When Pb$_{4}$SnS$_{4}$Te (I4mm, tetragonal) is calculated with PET-OMAD-S (machine-learned potential), the mean atomic volume is 27.6 A^3/atom.

When ZrW$_{2}$MoSi$_{4}$ (C2/m, monoclinic) is calculated with DFT (PBEsol), the mean density of states in a window of roughly ±0.2 eV centred on E$_{F}$ is 0.578 states/eV per atom.

When TaRuPt$_{4}$ (F$\bar{4}$3m, cubic) is calculated with r2SCAN meta-GGA, the magnetic moment is 0.25 μ_B/atom.

We ran rev-vdW-DF2 on InGa3P4 (P3m1) (-1% biaxial strain in the (10-10) plane) and found that its mean atomic volume is 21.5 A^3/atom.

We ran r2SCAN+rVV10 on NbSnPtTe$_{6}$ (R3, rhombohedral) (-2% equibiaxial strain in (0001)) and found that its mean atomic volume is 28.8 A^3/atom.

We ran OFR2 on Mo$_{3}$GaC$_{2}$ (P6$_{3}$/mmc, hexagonal) (remark: doubtful: it includes the strain energy of another functional's geometry) and found that its formation enthalpy is -0.08 eV/atom.

We ran DFT (PBEsol) on TiNiSi$_{3}$ (Cmmm, orthorhombic) and found that its formation enthalpy is -0.50 eV/atom.

We ran TASK on Ga$_{2}$BPAs$_{2}$ (Imm2, orthorhombic) (+1% equibiaxial strain in (001)) and found that its hole effective mass (harmonic mean over directions) is 0.197 m_e.